DFT results

clean (001) face of HfO2 in the monoclinic phase, surface Hf atom (bonded to 6 O; 0.9 Å below the adsorbate-free surface's top heavy atom) beside reacted Si2H6 (split into H5Si2 (on Hf and O) and H (on Hf)), coverage 0.95 per nm² by r2SCAN ΔSCF on r2SCAN+rVV10 geometries (remark: its lab check passed, but had no case like this; the surface is metastable, as it has a lower form; its calibration, in a metal, may not carry over; other products may be lower; less sure for a transition metal in a compound) => Hf 4f7/2 core ionization energy (relative to the vacuum level of the surface with no adsorbate, calibrated using one experimental peak) 22.08 eV